First-principles data

According to r²SCAN+rVV10 shifted to the HSE06 gap, MgTe [No. 129] has an ordinary-ray index of refraction at a wavelength of 589 nm of 2.60 and a refractive index for 589 nm light polarised parallel to the c-axis of 2.55.

At the r²SCAN shifted to the HSE06 gap + spin-orbit coupling level, TlHgIrCl<sub>6</sub> [No. 149] shows an ordinary-ray index of refraction at a wavelength of 589 nm of 2.17 and a refractive index for 589 nm light polarised parallel to the c-axis of 2.08.

At the r²SCAN shifted to the HSE06 gap level, RbFeNpN<sub>3</sub> [No. 2] shows a RI at 589 nm (vibration direction 23° from a) of 1.77, a refractive index at 589 nm for light polarized at 35° to b of 2.17 and an index of refraction at 589 nm for light polarized 53° from the c-axis of 4.74.

According to r²SCAN+rVV10 shifted to the HSE06 gap, Li<sub>3</sub>Tl<sub>3</sub>CdCl<sub>8</sub> [No. 166] has an ordinary-ray index of refraction at a wavelength of 589 nm of 1.98 and a refractive index for 589 nm light polarised parallel to the c-axis of 2.06.

According to r²SCAN+rVV10 shifted to the HSE06 gap, CsRbSnF<sub>4</sub> [No. 107] has an ordinary-ray index of refraction at a wavelength of 589 nm of 1.66 and a refractive index for 589 nm light polarised parallel to the c-axis of 1.60.

At the r²SCAN+rVV10 shifted to the HSE06 gap level, C<sub>14</sub>H<sub>18</sub>N<sub>4</sub>O<sub>2</sub> [No. 2] shows a refractive index at 589 nm for light polarized nearly perpendicular to the ab plane of 1.56, a RI at 589 nm (vibration direction 9° from a) of 1.83 and a refractive index at 589 nm for light polarized at 13° to b of 2.01.

According to r²SCAN shifted to the HSE06 gap, double perovskite IrLa₂O₆Zn has a b-axis refractive index at 589 nm of 1.50, an index of refraction at 589 nm for light polarized 8° from the c-axis of 1.72 and a refractive index at 589 nm for light polarized almost perpendicular to the bc plane of 1.77.

At the r²SCAN shifted to the HSE06 gap level, Na<sub>3</sub>HoTm<sub>2</sub>S<sub>6</sub> [No. 12] shows an index of refraction at 589 nm for light polarized perpendicular to the ab-plane of 2.21, a refractive index n<sub>a</sub> at 589 nm of 2.35 and a b-axis refractive index at 589 nm of 2.35.

According to r²SCAN shifted to the HSE06 gap, Bi2SiO5 [C2/c] has a refractive index at 589 nm for light polarized almost perpendicular to the bc plane of 2.16, a b-axis refractive index at 589 nm of 2.17 and an index of refraction at 589 nm for light polarized 4° from the c-axis of 2.21.

At the r²SCAN+rVV10 shifted to the HSE06 gap level, C<sub>13</sub>H<sub>12</sub>N<sub>4</sub>O [No. 2] shows a RI at 589 nm (vibration direction 17° from a) of 1.63, a refractive index at 589 nm for light polarized at 27° to b of 1.94 and an index of refraction at 589 nm for light polarized 44° from the c-axis of 2.16.

According to r²SCAN+rVV10 shifted to the HSE06 gap, Sc2Te3 [P21/m] has a RI at 589 nm (vibration direction 17° from a) of 3.71, a b-axis refractive index at 589 nm of 3.85 and an index of refraction at 589 nm for light polarized 30° from the c-axis of 3.83.

At the r²SCAN+rVV10 shifted to the HSE06 gap level, Cs<sub>3</sub>SbSe<sub>4</sub> [No. 62] shows a refractive index n<sub>a</sub> at 589 nm of 2.31, a b-axis refractive index at 589 nm of 2.29 and a refractive index for 589 nm light polarised parallel to the c-axis of 2.21.

According to r²SCAN shifted to the HSE06 gap, RbAcCr<sub>2</sub>O<sub>8</sub> [No. 164] has an ordinary-ray index of refraction at a wavelength of 589 nm of 1.89 and a refractive index for 589 nm light polarised parallel to the c-axis of 1.93.

According to r²SCAN+rVV10 shifted to the HSE06 gap, Cs<sub>2</sub>YPuS<sub>4</sub> [No. 10] has a refractive index at 589 nm for light polarized nearly perpendicular to the ab plane of 2.25, a RI at 589 nm (vibration direction 4° from a) of 2.46 and a b-axis refractive index at 589 nm of 2.54.

At the r²SCAN+U shifted to the HSE06 gap level, Sr<sub>3</sub>Mn<sub>2</sub>NbO<sub>9</sub> [No. 164] shows an ordinary-ray index of refraction at a wavelength of 589 nm of 3.21 and a refractive index for 589 nm light polarised parallel to the c-axis of 3.08.

At the r²SCAN shifted to the HSE06 gap level, weberite-type Pr<sub>3</sub>NbO<sub>7</sub> shows a refractive index n<sub>a</sub> at 589 nm of 2.17, a b-axis refractive index at 589 nm of 2.15 and a refractive index for 589 nm light polarised parallel to the c-axis of 2.13.